Relaxed structures from a DFT study of Al on Si's site at the 90° Shockley partial in Si (Fd-3m)

They can include metastable forms and reference structures, such as a clean host or a free molecule. Learned potentials proposed many of the starting structures, and made any amorphous part.

The defect in the dipole's cell (AlSi575, charge +1, net moment 0.2 μB), relaxed in r2SCAN:
576
Lattice="18.8433 -18.9121 -0.0004 21.0148 18.9121 -0.0003 0 0 15.3992" pbc="T T T"
Si 16.451 -12.986 0.05
Si 23.08 -12.992 0.048
Si 18.668 -12.201 0.042
Si 25.255 -12.16 0.039
Si 11.932 -9.84 0.034
Si 18.637 -9.839 0
Si 14.17 -9.043 0.001
Si 9.706 -5.785 0.049
Si 30.723 5.815 0.043
Si 32.952 6.676 0.05
Si 26.256 9.064 0.003
Si 21.786 9.852 -0.001
Si 28.495 9.863 0.034
Si 15.164 12.167 0.034
Si 21.753 12.213 0.041
Si 17.338 13 0.042
Si 21.002 -16.151 0.105
Si 16.549 -15.347 0.093
Si 7.475 -6.651 0.054
Si 9.696 -3.37 0.07
Si 31.782 -2.889 0.096
Si 5.066 -2.747 0.111
Si 35.348 2.763 0.105
Si 8.646 2.893 0.131
Si 30.737 3.405 0.056
Si 4.339 3.566 0.105
Si 23.968 13 0.05
Si 17.234 15.354 0.095
Si 23.867 15.361 0.095
Si 19.413 16.163 0.101
Si 37.931 -0.393 0.191
Si 2.475 0.403 0.195
Si 35.666 0.405 0.248
Si 4.733 -0.393 0.264
Si 31.38 -0.598 0.367
Si 9.089 0.616 0.536
Si 11.36 0.625 1.424
Al 29.083 -0.593 1.533
Si 15.749 -0.397 1.69
Si 24.705 0.406 1.702
Si 26.444 -3.605 1.825
Si 13.151 -3.473 1.825
Si 19.908 -3.54 1.829
Si 28.66 -2.953 1.836
Si 15.452 -2.742 1.82
Si 22.145 -2.735 1.82
Si 22.435 -0.386 1.753
Si 18.012 0.393 1.753
Si 18.29 2.743 1.815
Si 24.984 2.753 1.824
Si 11.776 2.906 1.784
Si 20.526 3.549 1.827
Si 27.281 3.49 1.833
Si 13.992 3.591 1.802
Si 14.054 5.929 1.843
Si 15.291 -9.837 1.931
Si 21.942 -9.849 1.92
Si 28.518 -9.802 1.866
Si 17.524 -9.055 1.919
Si 24.137 -9.047 1.911
Si 30.731 -6.795 1.86
Si 17.56 -6.691 1.877
Si 24.159 -6.705 1.872
Si 13.086 -5.852 1.881
Si 19.794 -5.901 1.869
Si 26.36 -5.937 1.852
Si 20.634 5.91 1.868
Si 27.34 5.87 1.881
Si 16.259 6.7 1.865
Si 22.866 6.702 1.878
Si 9.685 6.794 1.861
Si 16.28 9.045 1.906
Si 22.899 9.066 1.92
Si 11.904 9.802 1.864
Si 18.476 9.853 1.917
Si 25.13 9.852 1.932
Si 17.686 -16.141 2.025
Si 19.887 -15.351 2.021
Si 13.083 -13.015 1.982
Si 19.78 -12.995 1.973
Si 15.312 -12.209 1.969
Si 21.979 -12.203 1.966
Si 10.814 -9.02 1.96
Si 10.828 -6.617 1.962
Si 32.906 -5.978 1.96
Si 6.318 -5.884 1.984
Si 32.841 -3.644 2.03
Si 6.244 -3.512 2.023
Si 34.975 -2.761 2.028
Si 8.466 -2.648 2.031
Si 31.934 2.668 2.024
Si 5.436 2.767 2.04
Si 34.165 3.522 2.018
Si 7.567 3.657 2.043
Si 7.505 5.988 1.971
Si 29.597 6.637 1.959
Si 29.61 9.04 1.96
Si 18.438 12.209 1.961
Si 25.106 12.223 1.97
Si 20.637 13.003 1.971
Si 20.528 15.36 2.018
Si 22.728 16.153 2.026
Si 1.401 -0.399 2.112
Si 39.005 0.411 2.107
Si 34.565 -0.423 2.177
Si 5.802 0.42 2.212
Si 32.244 0.315 2.34
Si 8.084 -0.312 2.395
Si 12.377 -0.306 3.419
Si 27.971 0.383 3.495
Si 25.72 -0.384 3.642
Si 14.672 0.403 3.591
Si 18.818 -2.751 3.749
Si 25.426 -2.737 3.729
Si 12.027 -2.647 3.742
Si 19.092 -0.4 3.683
Si 21.349 0.408 3.685
Si 15 2.746 3.719
Si 21.615 2.761 3.749
Si 17.222 3.536 3.743
Si 10.774 3.754 3.735
Si 18.635 -9.842 3.85
Si 25.222 -9.831 3.841
Si 20.85 -9.05 3.84
Si 27.42 -9.058 3.796
Si 14.199 -6.665 3.81
Si 20.884 -6.69 3.8
Si 27.422 -6.74 3.779
Si 29.651 -6.093 3.794
Si 16.453 -5.902 3.797
Si 23.097 -5.888 3.79
Si 29.654 -3.8 3.764
Si 16.556 -3.539 3.75
Si 23.206 -3.529 3.752
Si 28.371 2.696 3.785
Si 23.875 3.55 3.753
Si 17.326 5.894 3.785
Si 23.974 5.914 3.799
Si 10.779 6.059 3.775
Si 12.999 6.734 3.772
Si 19.54 6.698 3.796
Si 26.227 6.683 3.812
Si 13.001 9.053 3.793
Si 19.571 9.058 3.837
Si 15.196 9.834 3.833
Si 21.786 9.851 3.849
Si 16.546 -15.349 3.941
Si 16.449 -12.988 3.899
Si 23.079 -12.995 3.898
Si 18.666 -12.203 3.892
Si 25.253 -12.164 3.89
Si 11.928 -9.844 3.884
Si 14.168 -9.046 3.851
Si 7.475 -6.651 3.904
Si 9.706 -5.785 3.899
Si 9.696 -3.37 3.92
Si 30.711 3.391 3.922
Si 30.713 5.805 3.899
Si 32.944 6.67 3.902
Si 26.255 9.064 3.852
Si 28.495 9.863 3.884
Si 15.163 12.169 3.88
Si 21.753 12.213 3.89
Si 17.337 13.002 3.89
Si 23.968 13 3.899
Si 17.232 15.355 3.945
Si 23.867 15.361 3.943
Si 19.412 16.162 3.948
Si 21.002 -16.152 3.954
Si 31.764 -2.895 3.976
Si 5.066 -2.748 3.96
Si 37.918 -0.395 4.026
Si 2.475 0.402 4.043
Si 35.346 2.76 3.952
Si 8.647 2.893 3.981
Si 4.338 3.565 3.954
Si 4.734 -0.393 4.112
Si 35.647 0.4 4.082
Si 31.287 -0.619 4.361
Si 9.091 0.616 4.386
Si 29.028 -0.614 5.285
Si 11.362 0.625 5.274
Si 15.749 -0.398 5.54
Si 28.64 -2.904 5.637
Si 22.398 -0.383 5.621
Si 18.012 0.393 5.603
Si 24.645 0.414 5.573
Si 11.777 2.906 5.634
Si 28.519 -9.805 5.718
Si 30.744 -6.814 5.725
Si 17.558 -6.691 5.727
Si 24.162 -6.697 5.719
Si 13.086 -5.853 5.73
Si 19.79 -5.901 5.719
Si 26.367 -5.93 5.697
Si 26.428 -3.591 5.661
Si 13.151 -3.473 5.675
Si 19.901 -3.541 5.68
Si 15.452 -2.743 5.669
Si 22.135 -2.736 5.672
Si 18.29 2.743 5.665
Si 24.967 2.76 5.682
Si 20.525 3.549 5.677
Si 27.259 3.522 5.701
Si 13.992 3.591 5.652
Si 14.054 5.929 5.693
Si 20.633 5.909 5.717
Si 27.33 5.891 5.747
Si 16.259 6.7 5.713
Si 22.865 6.702 5.728
Si 9.685 6.792 5.712
Si 11.908 9.787 5.724
Si 13.086 -13.013 5.831
Si 19.781 -12.994 5.823
Si 15.314 -12.208 5.818
Si 21.98 -12.201 5.815
Si 15.292 -9.836 5.781
Si 21.943 -9.846 5.77
Si 17.523 -9.055 5.769
Si 10.814 -9.02 5.81
Si 24.14 -9.041 5.76
Si 10.828 -6.616 5.812
Si 32.916 -5.986 5.814
Si 6.318 -5.884 5.834
Si 7.506 5.987 5.821
Si 29.593 6.64 5.813
Si 16.281 9.046 5.754
Si 29.609 9.042 5.811
Si 22.899 9.066 5.769
Si 18.477 9.852 5.766
Si 25.13 9.852 5.781
Si 18.438 12.208 5.809
Si 25.106 12.223 5.819
Si 20.637 13.003 5.819
Si 17.686 -16.141 5.872
Si 19.887 -15.351 5.87
Si 32.856 -3.653 5.882
Si 6.244 -3.512 5.872
Si 34.983 -2.759 5.882
Si 8.466 -2.648 5.881
Si 38.998 0.409 5.947
Si 31.951 2.664 5.872
Si 5.436 2.766 5.89
Si 34.173 3.527 5.866
Si 7.567 3.656 5.893
Si 20.528 15.361 5.866
Si 22.727 16.153 5.874
Si 1.397 -0.4 5.956
Si 34.603 -0.413 6.042
Si 5.804 0.42 6.06
Si 8.084 -0.313 6.244
Si 32.321 0.322 6.209
Si 12.378 -0.306 7.27
Si 28.044 0.315 7.279
Si 14.674 0.402 7.442
Si 19.078 -0.399 7.542
Si 25.75 -0.393 7.455
Si 21.328 0.411 7.548
Si 27.422 -9.053 7.644
Si 20.884 -6.689 7.649
Si 27.424 -6.733 7.626
Si 29.644 -6.056 7.624
Si 16.452 -5.902 7.647
Si 23.099 -5.887 7.639
Si 29.647 -3.749 7.588
Si 16.553 -3.539 7.602
Si 23.204 -3.529 7.6
Si 18.814 -2.752 7.601
Si 25.425 -2.738 7.576
Si 12.027 -2.647 7.592
Si 15.001 2.745 7.569
Si 28.394 2.661 7.596
Si 21.608 2.763 7.604
Si 17.223 3.535 7.593
Si 23.867 3.555 7.609
Si 10.773 3.753 7.585
Si 17.326 5.893 7.635
Si 10.779 6.057 7.626
Si 13.001 6.728 7.626
Si 19.54 6.697 7.646
Si 13.005 9.046 7.649
Si 16.452 -12.986 7.748
Si 23.08 -12.993 7.747
Si 18.668 -12.201 7.741
Si 25.254 -12.161 7.739
Si 11.929 -9.844 7.734
Si 18.636 -9.84 7.699
Si 25.224 -9.827 7.689
Si 14.168 -9.046 7.701
Si 20.852 -9.049 7.689
Si 14.198 -6.665 7.66
Si 9.706 -5.784 7.749
Si 30.716 5.803 7.747
Si 23.969 5.919 7.652
Si 26.219 6.697 7.67
Si 19.572 9.057 7.687
Si 26.252 9.073 7.707
Si 15.2 9.829 7.685
Si 21.786 9.851 7.698
Si 28.494 9.866 7.735
Si 15.17 12.164 7.732
Si 21.753 12.212 7.739
Si 17.342 13 7.741
Si 23.968 13.001 7.748
Si 21.003 -16.151 7.802
Si 16.552 -15.346 7.79
Si 7.475 -6.649 7.754
Si 9.696 -3.369 7.77
Si 31.776 -2.889 7.817
Si 5.066 -2.747 7.809
Si 35.354 2.762 7.801
Si 8.646 2.893 7.831
Si 30.724 3.387 7.764
Si 4.338 3.566 7.803
Si 32.947 6.669 7.751
Si 17.241 15.354 7.795
Si 23.867 15.361 7.792
Si 19.418 16.162 7.799
Si 37.939 -0.392 7.883
Si 2.475 0.403 7.887
Si 35.682 0.405 7.938
Si 4.733 -0.393 7.959
Si 31.33 -0.609 8.207
Si 9.089 0.615 8.236
Si 29.067 -0.617 9.119
Si 11.36 0.623 9.124
Si 15.748 -0.398 9.396
Si 24.681 0.408 9.404
Si 26.372 -5.924 9.546
Si 26.436 -3.585 9.508
Si 13.151 -3.473 9.526
Si 19.904 -3.54 9.53
Si 28.651 -2.899 9.49
Si 15.452 -2.743 9.521
Si 22.139 -2.735 9.521
Si 22.42 -0.384 9.46
Si 18.01 0.394 9.462
Si 18.287 2.744 9.518
Si 24.976 2.755 9.525
Si 11.776 2.905 9.485
Si 20.522 3.549 9.532
Si 27.276 3.491 9.528
Si 13.993 3.587 9.503
Si 14.056 5.924 9.545
Si 15.294 -9.834 9.63
Si 21.946 -9.843 9.619
Si 28.52 -9.801 9.566
Si 17.525 -9.053 9.619
Si 24.143 -9.038 9.609
Si 30.737 -6.79 9.56
Si 17.56 -6.69 9.577
Si 24.166 -6.693 9.569
Si 13.086 -5.853 9.58
Si 19.793 -5.9 9.569
Si 20.631 5.91 9.571
Si 27.338 5.872 9.582
Si 16.26 6.697 9.564
Si 22.863 6.703 9.582
Si 9.686 6.795 9.561
Si 16.283 9.042 9.604
Si 22.898 9.068 9.622
Si 11.904 9.805 9.566
Si 18.479 9.851 9.616
Si 25.126 9.859 9.634
Si 17.692 -16.139 9.722
Si 19.891 -15.348 9.719
Si 13.09 -13.01 9.68
Si 19.784 -12.991 9.672
Si 15.317 -12.205 9.667
Si 21.983 -12.199 9.665
Si 10.814 -9.02 9.66
Si 10.827 -6.616 9.662
Si 32.918 -5.986 9.66
Si 6.317 -5.882 9.684
Si 32.86 -3.654 9.726
Si 6.243 -3.511 9.722
Si 34.988 -2.758 9.728
Si 8.466 -2.648 9.731
Si 31.959 2.665 9.72
Si 5.434 2.767 9.74
Si 34.18 3.53 9.714
Si 7.566 3.657 9.743
Si 7.506 5.989 9.67
Si 29.595 6.638 9.659
Si 29.609 9.041 9.66
Si 18.442 12.206 9.659
Si 25.104 12.227 9.671
Si 20.64 13.002 9.67
Si 20.533 15.359 9.716
Si 22.731 16.153 9.725
Si 1.41 -0.399 9.807
Si 39.021 0.413 9.797
Si 34.625 -0.409 9.887
Si 5.799 0.42 9.91
Si 8.081 -0.312 10.095
Si 32.347 0.325 10.059
Si 12.375 -0.307 11.12
Si 28.061 0.323 11.099
Si 25.769 -0.393 11.3
Si 14.669 0.402 11.294
Si 29.653 -3.746 11.444
Si 23.21 -3.526 11.449
Si 25.432 -2.737 11.426
Si 12.026 -2.647 11.442
Si 19.098 -0.4 11.392
Si 21.359 0.407 11.398
Si 14.999 2.744 11.421
Si 28.403 2.664 11.443
Si 17.221 3.537 11.445
Si 10.773 3.754 11.434
Si 18.639 -9.838 11.549
Si 25.226 -9.825 11.539
Si 27.423 -9.05 11.493
Si 20.854 -9.047 11.539
Si 14.199 -6.664 11.51
Si 20.887 -6.687 11.498
Si 27.427 -6.729 11.475
Si 29.647 -6.053 11.474
Si 16.454 -5.901 11.497
Si 23.102 -5.885 11.489
Si 16.557 -3.538 11.452
Si 18.82 -2.751 11.452
Si 21.616 2.761 11.453
Si 23.876 3.547 11.458
Si 17.325 5.894 11.487
Si 23.974 5.913 11.501
Si 10.778 6.058 11.474
Si 12.999 6.732 11.471
Si 19.538 6.698 11.498
Si 26.224 6.687 11.509
Si 13.002 9.052 11.49
Si 19.571 9.058 11.539
Si 15.2 9.828 11.532
Si 16.557 -15.343 11.639
Si 16.456 -12.983 11.598
Si 23.08 -12.992 11.597
Si 18.671 -12.199 11.591
Si 25.255 -12.16 11.589
Si 11.93 -9.842 11.583
Si 14.169 -9.044 11.551
Si 7.475 -6.65 11.603
Si 9.706 -5.784 11.599
Si 9.695 -3.37 11.62
Si 35.361 2.766 11.649
Si 30.731 3.392 11.608
Si 30.719 5.807 11.594
Si 32.95 6.672 11.599
Si 26.254 9.067 11.551
Si 21.785 9.852 11.55
Si 28.494 9.865 11.583
Si 15.171 12.161 11.578
Si 21.753 12.214 11.591
Si 17.344 12.998 11.589
Si 23.967 13.003 11.602
Si 17.243 15.351 11.641
Si 23.867 15.362 11.645
Si 19.42 16.162 11.647
Si 21.002 -16.151 11.654
Si 31.786 -2.892 11.661
Si 5.066 -2.747 11.661
Si 37.958 -0.391 11.726
Si 2.474 0.403 11.744
Si 8.646 2.894 11.68
Si 4.338 3.567 11.654
Si 4.733 -0.392 11.813
Si 35.711 0.412 11.775
Si 31.354 -0.609 12.043
Si 9.087 0.616 12.085
Si 29.091 -0.612 12.937
Si 11.358 0.624 12.974
Si 15.749 -0.398 13.242
Si 28.659 -2.89 13.347
Si 22.448 -0.388 13.319
Si 18.013 0.393 13.306
Si 24.727 0.402 13.269
Si 11.775 2.906 13.334
Si 28.519 -9.802 13.416
Si 30.738 -6.799 13.407
Si 17.562 -6.688 13.427
Si 24.168 -6.691 13.419
Si 13.086 -5.852 13.43
Si 19.796 -5.899 13.419
Si 26.375 -5.922 13.396
Si 26.444 -3.581 13.358
Si 13.151 -3.473 13.375
Si 19.91 -3.539 13.381
Si 15.452 -2.743 13.37
Si 22.149 -2.736 13.374
Si 18.29 2.743 13.366
Si 24.987 2.754 13.379
Si 20.526 3.549 13.379
Si 27.279 3.502 13.373
Si 13.99 3.591 13.352
Si 14.053 5.93 13.393
Si 20.633 5.91 13.419
Si 27.339 5.881 13.428
Si 16.258 6.701 13.415
Si 22.865 6.702 13.429
Si 9.685 6.795 13.411
Si 11.905 9.799 13.413
Si 13.094 -13.004 13.529
Si 19.783 -12.992 13.523
Si 15.32 -12.202 13.517
Si 21.982 -12.199 13.516
Si 15.296 -9.832 13.48
Si 21.947 -9.843 13.47
Si 17.527 -9.051 13.469
Si 10.815 -9.019 13.509
Si 24.144 -9.037 13.459
Si 10.828 -6.616 13.511
Si 32.919 -5.994 13.506
Si 6.318 -5.884 13.534
Si 7.505 5.989 13.52
Si 29.598 6.641 13.507
Si 16.28 9.046 13.456
Si 29.611 9.044 13.508
Si 22.899 9.066 13.47
Si 18.477 9.853 13.467
Si 25.13 9.852 13.482
Si 18.439 12.208 13.511
Si 25.106 12.223 13.52
Si 20.637 13.004 13.521
Si 17.688 -16.139 13.575
Si 19.889 -15.349 13.571
Si 32.861 -3.665 13.571
Si 6.243 -3.512 13.573
Si 34.99 -2.763 13.573
Si 8.466 -2.648 13.581
Si 31.969 2.681 13.564
Si 5.435 2.767 13.59
Si 34.188 3.538 13.562
Si 7.566 3.657 13.593
Si 20.529 15.361 13.568
Si 22.728 16.154 13.577
Si 1.402 -0.398 13.664
Si 34.659 -0.411 13.712
Si 39.006 0.411 13.658
Si 5.801 0.42 13.762
Si 8.082 -0.313 13.945
Si 32.404 0.35 13.867
Si 28.149 0.366 14.901
Si 12.376 -0.306 14.969
Si 14.671 0.403 15.141
Si 19.094 -0.4 15.235
Si 25.837 -0.4 15.176
Si 21.352 0.408 15.238
Si 27.423 -9.049 15.343
Si 20.889 -6.687 15.348
Si 27.426 -6.728 15.327
Si 29.648 -6.053 15.317
Si 16.455 -5.901 15.347
Si 23.105 -5.885 15.34
Si 29.647 -3.749 15.305
Si 16.557 -3.538 15.301
Si 23.223 -3.525 15.302
Si 18.819 -2.751 15.3
Si 25.454 -2.742 15.287
Si 12.027 -2.647 15.292
Si 15 2.746 15.268
Si 28.417 2.693 15.287
Si 21.617 2.761 15.3
Si 17.222 3.537 15.293
Si 23.878 3.55 15.305
Si 10.773 3.754 15.284
Si 17.325 5.894 15.335
Si 23.974 5.914 15.349
Si 10.778 6.058 15.324
Si 12.999 6.733 15.321
Si 19.539 6.698 15.347
Si 13.001 9.053 15.342
Si 25.225 -9.825 15.389
Si 20.853 -9.048 15.389
Si 14.2 -6.663 15.36
Si 26.227 6.684 15.361
Si 19.571 9.058 15.388
Si 15.197 9.833 15.385
